Calculated properties

formula	space group	system	theory	remark	result	experiment
AlAg₂	P-62m	neutral Ag-on-Al antisite (site 2 of 2), calculated in a cell of 27 atoms	HSE	doubtful	average DOS within approximately ±0.4 eV of the Fermi level 0.167 states/eV per atom	-
Pt₄HfSe₁₀	P-3m1	neutral vacant Se site (site 1 of 5), calculated in a cell of 45 atoms	r2SCAN+D3(BJ)-ATM	-	average DOS within approximately ±0.4 eV of the Fermi level 0.177 states/eV per atom	-
Al₂CuNi	Cm	neutral vacant Al site (next to 9 Al and 3 Ni), calculated in a cell of 36 atoms	HSE	-	average DOS within approximately ±0.4 eV of the Fermi level 0.366 states/eV per atom	-
NiPdGe	P4/nmm	Au substituting for Pd, 12.5% Au doping	HSE12s	-	average DOS within approximately ±0.4 eV of the Fermi level 0.235 states/eV per atom	-
Zn₉Mg₂Ca	C2/m	Hg substituting for Zn (site 2 of 3), 1/27 substitution	HSE	-	average DOS within approximately ±0.4 eV of the Fermi level 0.250 states/eV per atom	-
Sc4AsTe3	I4/mmm	P substituting for Te (site 1 of 2), 1 in 12	r²SCAN	-	average DOS within approximately ±0.4 eV of the Fermi level 0.565 states/eV per atom	-
BiCa₂O₄	I4₁/amd	-	r²SCAN	-	average DOS within approximately ±0.4 eV of the Fermi level 0.347 states/eV per atom	-
In₃Ir(100)	Pnma	film 11.2 angstroms in thickness	SG4	-	average DOS within approximately ±0.4 eV of the Fermi level 0.480 states/eV per atom	-
L12 Pt₃V	-	-	LDA	-	average DOS within approximately ±0.4 eV of the Fermi level 1.031 states/eV per atom; spin polarization near the Fermi level 60.82 %; largest local magnetic moment (spin contribution) 1.269 μB	Pt3V (phase not stated): ordered moment 1 μB (for V, 1.7 K, atomically ordered)
AlWO₄	Cmmm	-	rMS-RPBEl	-	average DOS within approximately ±0.4 eV of the Fermi level 0.188 states/eV per atom	-
AlGa₂Hf₂	P4/mbm	neutral vacant Ga site, calculated in a cell of 40 atoms	HSE	-	average DOS within approximately ±0.4 eV of the Fermi level 0.347 states/eV per atom	-
Pt₃CaP	Pm	neutral vacant Pt site (9-fold site), calculated in a cell of 30 atoms	HSE	-	average DOS within approximately ±0.4 eV of the Fermi level 0.366 states/eV per atom	-
InY₃O	Pm-3m	Sn substituting for In, 1/8 substitution	r²SCAN	-	average DOS within approximately ±0.4 eV of the Fermi level 0.669 states/eV per atom	-
Ga₄Ag₆Ca	P-6m2	Sn substituting for Ga (9-fold site), 1/12 substitution	r²SCAN	-	average DOS within approximately ±0.4 eV of the Fermi level 0.339 states/eV per atom	-
CdY₂Ge₂	P4/mbm	Au substituting for Cd, 1/6 substitution	GGA-PBEsol	-	average DOS within approximately ±0.4 eV of the Fermi level 0.346 states/eV per atom	-
Ga₂V₂Nb	C2/m	-	HSE	-	average DOS within approximately ±0.4 eV of the Fermi level 0.424 states/eV per atom	-
SnFe₂Ba₃O₉	P4/mmm	-	GGA-PBEsol	-	average DOS within approximately ±0.4 eV of the Fermi level 0.218 states/eV per atom; spin polarization near the Fermi level -20.73 %; largest local magnetic moment (spin contribution) 2.868 μB	-
Mo₃TaSe₄Te₄	Cm	neutral O interstitial, calculated in a cell of 24 atoms	GGA-PBEsol	-	average DOS within approximately ±0.4 eV of the Fermi level 0.300 states/eV per atom	-
B2 AlIr	-	-	LAK	-	average DOS within approximately ±0.4 eV of the Fermi level 0.285 states/eV per atom	-
In₂TaTi₃	P4/mmm	Hf substituting for Ta, 1/4 substitution	HSE	-	average DOS within approximately ±0.4 eV of the Fermi level 0.577 states/eV per atom	-
Sn₃Pd₁₂Ca	P4/mmm	Au substituting for Pd (site 2 of 5), 8.33% Au doping	optB88-vdW	-	average DOS within approximately ±0.4 eV of the Fermi level 0.335 states/eV per atom	-
HgIn₂Te₂	P-1	Cd substituting for In (next to 2 Hg and 4 Te), 1/12 substitution	GGA-PBEsol	-	average DOS within approximately ±0.4 eV of the Fermi level 0.347 states/eV per atom	-
WGeSi	Fmm2	Ni substituting for Si (site 2 of 3), 1/12 substitution	GGA-PBEsol	doubtful: it relaxed to a cell whose proportions differ from the given one's by over 8%	average DOS within approximately ±0.4 eV of the Fermi level 0.317 states/eV per atom	-
L12 InPt₃	Pm-3m	-	rev-vdW-DF2	-	average DOS within approximately ±0.4 eV of the Fermi level 0.680 states/eV per atom	-
Ca3Ru4Ge4	I-43m	Si substituting for Ge, 1 in 12	BEEF-vdW	-	average DOS within approximately ±0.4 eV of the Fermi level 0.525 states/eV per atom	-
GaCrTaC	P-3m1	-	HISS	-	average DOS within approximately ±0.4 eV of the Fermi level 0.324 states/eV per atom	-
InZnZr₄C₂	P-6m2	Au substituting for Zn, 1/4 substitution	r2SCAN+SOC	-	average DOS within approximately ±0.4 eV of the Fermi level 0.519 states/eV per atom	-
TiMo7	P4/mmm	-	HISS	-	average DOS within approximately ±0.4 eV of the Fermi level 0.398 states/eV per atom	-
Ni₃Ba	P6₃/mmc	-	GGA-PBEsol	-	average DOS within approximately ±0.4 eV of the Fermi level 1.170 states/eV per atom	-
TaNbMo2P4	P3m1	Cl substituting for P (site 3 of 8), 12.5% Cl	N12-SX	-	average DOS within approximately ±0.4 eV of the Fermi level 0.338 states/eV per atom	-
SnNi₆Y₁₂	Im-3	neutral Sn-on-Ni antisite, calculated in a cell of 38 atoms	r²SCAN	-	average DOS within approximately ±0.4 eV of the Fermi level 0.751 states/eV per atom	-
Zr2Ti3NbN6	P3m1	neutral Nb-on-Zr antisite (site 2 of 2), 48-atom cell	HSE	doubtful: the cells may differ in a second way, such as a distortion that only some of them made, so their differences needn't come from the stated change	average DOS within approximately ±0.4 eV of the Fermi level 0.315 states/eV per atom	-